First-principles data

With PBE, we obtain for CuNi5Sb2 in Amm2 a density of states within about 0.2 eV of the Fermi level of 0.810 states/eV per atom. Calculations on YLuO3 in P3m1 with MACE-MPA-0+D3(BJ) (machine-learned potential) yield an energy of formation of -3.81 eV/atom. Calculations on Cu5Pt in Pmmm with PET-OMat-S (machine-learned potential) (remark: without LO-TO splitting) yield a top optical phonon of 232 cm-1. Calculations on HgTe in P3221 (at 1 GPa) with MACE-MPA-0 (machine-learned potential) yield a lowest optical phonon at the zone centre (negative if imaginary) of 25.14 cm⁻¹. With PBEsol, we obtain for SnZnTi2 in Pmmm (at 3 GPa) (remark: without LO-TO splitting) a top optical phonon of 277 cm-1. With SevenNet-0 (machine-learned potential), we obtain for Nb2SiS in Imm2 a lowest optical phonon at the zone centre (negative if imaginary) of 107.0 cm⁻¹. With PBEsol, we obtain for AlGa5P3As3 in Cm (-2% uniaxial strain along [100]) a computed smallest direct gap of 0.982 eV. With PBE, we obtain for AsNbO4 in Pnna a density of 4.604 g/cm³, a mean distance to the nearest neighbour of 1.840 Å, a lattice constant a of 5.533 Å, a lattice constant b of 11.87 Å, a lattice constant c of 5.094 Å and a mean distance from the As site to its 4 nearest neighbours of 1.998 Å. Calculations on Cd2Hg2S3Se in P3m1 with PBE (remark: without LO-TO splitting) yield a top optical phonon of 270 cm-1. With PBEsol, we obtain for ordered SrGa1.5Al2.5 in P2 (at 4 GPa) a density of states within about 0.2 eV of the Fermi level of 0.232 states/eV per atom. Calculations on SnZrSr2O6 in P4/mmm with PBEsol yield a volume of 13.7 Å³/atom. With PBE, we obtain for TaPb2BiO6 in Fm-3m a hole mass (harmonic mean over directions) of 0.337 m_e. Calculations on cubic lead zirconate with PBEsol yield an energy of formation of -2.52 eV/atom. With PET-MAD-S 1.6 (machine-learned potential), we obtain for Sn3Bi2 in Pn-3m (at 1 GPa) a volume of 37.3 Å³/atom. With LDA, we obtain for ordered GaP0.5As0.25Sb0.25 in Cm an energy of formation of -0.28 eV/atom. With MACE-MPA-0+D3(BJ) (machine-learned potential), we obtain for MoSSe in P-3m1 (-3% biaxial strain in the (0001) plane) a lowest optical phonon at the zone centre (negative if imaginary) of 17.85 cm⁻¹.